Calculated properties

Compound; Symmetry; System; Functional; Result
InNiRbCl₆; P312; (112̄0) surface plane, 6.3 Å thick; r2SCAN meta-GGA; net moment 0.22 μB/atom
ZnCu₅Au₄; C2/m; (110) surface plane, 11.2 Å thick; DFT (PBEsol); surface energy 1.55 J/m2